Simulation summary

Calculations on Ga at the [1-100](11-21) STGB in hcp Ru (tilt axis [1-100], boundary plane (11-21)) (one solute atom per 0.84 nm²) with r²SCAN (remark: not checked against measurements; the host has moments that may be an artifact) yield a segregation energy to the free surface, referenced to a substitutional solute in bulk Ru, most favourable site on either fracture surface (negative favours segregation) of -2.01 eV. Calculations on Pt at the coincidence interface of Ru(0001) with β-Si3N4(0001) (one solute atom per 1.58 nm², matched at 25:3 surface cells, rotated by 30°, Si3N4 strained by 2.6% and 2.6%) with r²SCAN (remark: not checked against measurements; an idealized interface, with no sites tried inside the Si3N4; the fracture surfaces are metastable) yield a surface segregation energy E_seg^surf relative to substitution in bulk Ru, solute on the Ru fracture surface (negative if bound) of -0.76 eV.